Within r²SCAN, the (111) facet of fluorite-type titanium hydride (10.1 Å film) is found to have a WF of 4.09 eV. A neutral N interstitial in Ni₆In₂C [P4/mmm] (36-atom cell, from the pure elements) was studied in PBEsol (remark: doubtful: the cell's symmetry or starting geometry may have kept it from a lower structure), where its formation energy E_f equals 2.03 eV. The (112̄0) facet of Cs₂NaMnH₆ [P3̄m1] (12.4 Å film) was studied in r2SCAN+rVV10, where its surface energy equals 0.32 J/m2. A neutral vacant Nb site (site 2 of 2) in TiNb [I4/mmm] (32-atom cell) was studied in r²SCAN, where its electronic DOS in a window of about ±0.4 eV centered on the Fermi energy equals 1.480 states/eV per atom. Within PBEsol, a Ru-on-Mn substitution in Heusler MnCo₂Si [Fm3̄m] (1 in 8) is found to have a substitutional energy of 1.83 eV. The (101) facet of Y₅PtZn₄ [P4/mmm] (13.8 Å film) was studied in LDA, where its WF equals 2.79 eV. Within vdW-DF2, the (112̄0) facet of Y₂TeS [P6₃/mmc] (10.0 Å film) is found to have an electronic DOS in a window of about ±0.2 eV centered on the Fermi energy of 0.764 states/eV per atom. Al₅P₄As [Cm] was studied in HISS, where its calculated E_gap equals 2.50 eV.